[DFT-r2SCAN] beryllium cadmium telluride (BeCd2Te3) [Cmc21]: energy of formation = -0.5 eV/atom
[DFT-r2SCAN] Pd9AlSn2 [P4/mmm]: energy of formation = -0.5 eV/atom